Calculated properties

SevenNet-0 (machine-learned potential) gives VCr2 in C2/m (remark: doubtful: it relaxed to a cell whose proportions differ from the given one's by over 8%) a lowest optical phonon at the zone centre (negative if imaginary) of 168.9 cm⁻¹.